DFT results

Within ωB97M-V/SMD//B3LYP-D4 with no outer waters, the dication [Ru(C2H3N3)(OH)(H2O)4]²⁺ in water (octahedral, doublet, ligand bound by 1 ring N, protonated at ring N; ligand, in any protonation state: 1,2,4-triazole) is found to have an intrinsic atomic orbital (IAO) charge of the Ru atom of 1.31 e, an intrinsic atomic orbital charge on the 1,2,4-triazole ligand of 0.36 e, an average H2O ligand charge (IAO) of 0.19 e, an OH ligand charge (IAO) of -0.45 e, a q_IAO(most positive H) of 0.447 e and an atomic spin population of ruthenium of 0.85. Within ωB97M-V/SMD//B3LYP-D4 with no outer waters, Ru(HCO3)(OH)(H2O)4⁺ (aq) (octahedral, doublet, ligand bound by 1 O, protonated at O; ligand, in any protonation state: carbonate) is found to have an intrinsic atomic orbital (IAO) charge of the Ru atom of 1.35 e, an intrinsic atomic orbital charge on the carbonate ligand of -0.59 e, an average H2O ligand charge (IAO) of 0.18 e, an OH ligand charge (IAO) of -0.47 e, a q_IAO(most positive H) of 0.447 e and an atomic spin population of ruthenium of 0.85. Ru(H2PO4)2(H2O)4⁺ (aq) (octahedral, doublet, ligand bound by 2 phosphoryl O, protonated at phosphoryl O ×4; ligand, in any protonation state: phosphate) was studied in ωB97M-V/SMD//B3LYP-D4 with no outer waters, where its intrinsic atomic orbital (IAO) charge of the Ru atom equals 1.40 e, its average H2PO4 ligand charge (IAO) equals -0.58 e, its average H2O ligand charge (IAO) equals 0.19 e, its q_IAO(most positive H) equals 0.452 e and its atomic spin population of ruthenium equals 0.91.